First-principles data

| compound | system | theory | remark | E_rel of the parent crystal (reference: bulk monoclinic P21/c) [meV per cation] |
|---|---|---|---|---|
| a free-standing (110) film of 6 cation layers cut from tetragonal (P42/nmc) HfO2 | indexed on a 3.6 × 3.6 × 5.2 Å cell, with 2 H2O taken up on each face per 26 Å² cell | PBEsol on r2SCAN+rVV10 geometries | not checked against measurements | 134.8 |